First-principles data

Crystal  Space group  System  Method  S–neighbour distance averaged over the 3 closest atoms [angstrom]  Se–neighbour distance averaged over the 3 closest atoms [angstrom]
CsGdSeS  P2/c  2 + 2 superlattice  PBEsol  2.771  2.894